Q: What does PET-OMAD-S (machine-learned potential) give for TiMo2AlC2 (space group P63/mmc)?
A: The formation energy per atom is -0.54 eV atom⁻¹.

Q: What does r2SCAN+D3(BJ) give for rhombohedral ordered Zr0.75Ti0.25F2 (space group R3m)?
A: The formation energy per atom is -3.13 eV atom⁻¹.

Q: What does DFT-PBEsol give for orthorhombic Zr3ZnN (space group Pmmm)?
A: The formation energy per atom is -0.85 eV atom⁻¹.

Q: What does PET-OMAD-S (machine-learned potential) give for trigonal AlZnRbBr6 (space group P312)?
A: The formation energy per atom is -1.28 eV atom⁻¹.